{"formula": "orthorhombic LaYSc2O6(010) surface", "sg": "Pmn2_1, #31", "case": "t_film = 11.5 Å", "xc": "GGA-PBEsol", "ionization potential [eV]": 5.6}
{"formula": "orthorhombic Be2CdSe3(010) surface", "sg": "Fdd2, #43", "case": "t_film = 17.4 Å", "xc": "PBEsol+D3", "ionization potential [eV]": 5.7}
{"formula": "tetragonal Ag2ZnSiO4(100) surface", "sg": "I-4, #82", "case": "t_film = 9.9 Å", "xc": "GGA-PBEsol", "ionization potential [eV]": 6.3}
{"formula": "hexagonal LiAuC2(11-20) surface", "sg": "P-6m2, #187", "case": "t_film = 9.4 Å", "xc": "DFT-LDA", "ionization potential [eV]": 6.1}
{"formula": "monoclinic CdHg2Te3(010) surface", "sg": "Cc, #9", "case": "t_film = 20.7 Å", "xc": "r²SCAN", "ionization potential [eV]": 5.1}
{"formula": "tetragonal ordered CdSn0.5Si0.5As2(100) surface", "sg": "I-4, #82", "case": "t_film = 12.0 Å", "xc": "HSE", "ionization potential [eV]": 5.0}
{"formula": "Cd2SPo", "sg": "I-42d", "case": "(110) surface, 4.4 Å film", "xc": "r²SCAN", "ionization potential [eV]": 5.7}
{"formula": "SrMn2F6", "sg": "P-31m", "case": "(10-11) surface, 7.0 Å film", "xc": "r2SCAN+rVV10", "ionization potential [eV]": 5.0}
{"formula": "monoclinic InGa2Te3", "sg": "C2/m, #12", "case": "ultrathin sheet, 1-layer", "xc": "rev-vdW-DF2", "ionization potential [eV]": 5.2}
{"formula": "trigonal NaRhS2(11-20) surface", "sg": "P-3m1, #164", "case": "t_film = 10.8 Å", "xc": "rev-vdW-DF2", "ionization potential [eV]": 4.8}
{"formula": "H2P2ZrO6", "sg": "P-3", "case": "sheet, 1 layer", "xc": "DFT-LDA", "ionization potential [eV]": 7.1}
{"formula": "Li2RaSiS4", "sg": "I-42m", "case": "(100) surface, 13.2 Å film", "xc": "GGA-PBEsol", "ionization potential [eV]": 5.9}
{"formula": "KSnFBr2", "sg": "P21/m", "case": "sheet, 2 layers", "xc": "HSE12s", "ionization potential [eV]": 6.4}
{"formula": "rhombohedral ordered AlP0.4As0.4Sb0.2(11-20) surface", "sg": "R3m, #160", "case": "t_film = 4.0 Å", "xc": "r²SCAN", "ionization potential [eV]": 5.9}
{"formula": "orthorhombic Y3Sc2InN6(010) surface", "sg": "Cmmm, #65", "case": "t_film = 7.1 Å", "xc": "HSE", "ionization potential [eV]": 3.9}
{"formula": "tetragonal Al2GeS(110) surface", "sg": "I-42d, #122", "case": "t_film = 7.9 Å", "xc": "EV93", "ionization potential [eV]": 4.6}
{"formula": "GaAlAs2", "sg": "Imm2", "case": "(100) surface, 9.3 Å film", "xc": "r2SCAN+D3(BJ)", "ionization potential [eV]": 4.9}
{"formula": "Cd2ZnSe3", "sg": "Cmc21", "case": "(110) surface, 12.3 Å film", "xc": "PBEsol+D3", "ionization potential [eV]": 5.8}
{"formula": "cubic MgAgP(110) surface", "sg": "F-43m, #216", "case": "t_film = 4.3 Å", "xc": "HSE", "ionization potential [eV]": 4.5}
{"formula": "NiAlS2", "sg": "I-42d", "case": "(110) surface, 3.7 Å film", "xc": "r²SCAN", "ionization potential [eV]": 5.4}
{"formula": "K2AgVS4", "sg": "Fddd", "case": "(010) surface, 12.8 Å film", "xc": "HISS", "ionization potential [eV]": 5.7}
{"formula": "rhombohedral ordered Cd0.2Hg0.8Se0.4Te0.6(11-20) surface", "sg": "R3m, #160", "case": "t_film = 6.8 Å", "xc": "TASK", "ionization potential [eV]": 5.3}
{"formula": "rhombohedral La2FeSnO6(11-20) surface", "sg": "R-3, #148", "case": "t_film = 11.6 Å", "xc": "HSE", "remark": "not the ground state; doubtful", "ionization potential [eV]": 5.7}
{"formula": "tetragonal RbK2NbO4(100) surface", "sg": "I-42m, #121", "case": "t_film = 8.9 Å", "xc": "r²SCAN", "ionization potential [eV]": 5.4}